{"formula": "InGaZnO4 (amorphous, low density, 5.53 g/cm³)", "case": "O atom (bonded to 4 In; 3.60 Å from the defect) at an O vacancy with one H 2.6 Å away (charge -1; as H on metal; the missing O was bonded to 2 In and 1 Zn; the metals nearest to the vacant site are In at 1.5 Å, In at 1.9 Å, Zn at 3.3 Å, Zn at 3.4 Å and Zn at 3.5 Å)", "xc": "HSE06 on r2SCAN geometries", "remark": "such values missed their lab check; a learned potential made the glass; the structure isn't a minimum in HSE06; metals trap two of the electrons, and in HSE06 such forms are almost never as stable as charge +1", "quadrupole coupling C_Q of ¹⁷O [MHz]": 2.29}